With LAK on r²SCAN geometries, we obtain for an In atom (bonded to 5 O; 2.60 Å from the defect) at interstitial H (charge -1; as H on metal; nearest metals Zn at 1.7 Å, In at 1.8 Å, In at 2.6 Å, In at 3.3 Å and Ga at 3.7 Å) in amorphous InGaZnO_x (In/Ga/Zn molar ratio 3/2/1) (remark: such values missed their lab check, which had only other elements; a learned potential made the glass; usually not the lowest form at this charge) a C_Q(¹¹⁵In) of 278 MHz.
Calculations on an In atom (bonded to 5 O; 3.85 Å from the defect) at an O vacancy (charge +2; the missing O was bonded to 2 In and 1 Ga; nearest metals Ga at 2.0 Å, In at 2.2 Å, In at 2.6 Å, In at 3.0 Å and Ga at 3.4 Å) in a-InGaO (In:Ga = 2:1) with LAK on r²SCAN geometries (remark: such values missed their lab check, which had only other elements; a learned potential made the glass) yield a C_Q(¹¹⁵In) of -116 MHz.